DFT results

C₂Hf₃O (space group C2/m) | DFT (r2SCAN) | rigidity modulus: 161 GPa | tensile modulus: 391 GPa | ν: 0.22 | crystal density: 12.9 g cm⁻³ | bulk modulus: 231 GPa | elastic anisotropy (universal index): 0.03